Compound & Space group & Method & Result \\
\hline
Pd$_{2}$ScY & P4/mmm & DFT-r2SCAN & R(450 nm) 30 %; R(550 nm) 45 %; R(633 nm) 61 %; R(650 nm) 63 % \\
Al$_{7}$Mg$_{3}$Si$_{4}$O$_{22}$ & Amm2 & DFT-HSE06 & calculated minimum direct energy gap 3.13 eV \\
K2S2 & P-62m & r2SCAN+rVV10 & basal-plane hole effective mass 3.7 m_e; hole eff. mass (c direction) 1.2 m_e \\
Zn$_{11}$MgY & C2/m & DFT-r2SCAN & spectral width of the hyperbolic regime 0.00 eV; interband ε$_{2}$ averaged over 800–2500 nm 50 \\
Nb$_{2}$Hf$_{2}$C$_{3}$ & C2/m & DFT-r2SCAN & magnitude of the Nb quadrupole coupling constant 83.2 MHz; highest-frequency Nb NQR line 13.7 MHz \\
SrAg2SiSe4 & I222 & DFT-HSE06 & calculated minimum direct energy gap 1.34 eV; calculated electronic band gap E$_{g}$ with SOC included 0.97 eV \\
Fe$_{2}$FrCl$_{8}$ & C2/m & r2SCAN+U+rVV10 & N(E$_{F}$) with SOC 0.15 per eV per atom \\
Mg$_{3}$SeS$_{2}$ & Cc & DFT-r2SCAN & C46 -9.0 GPa \\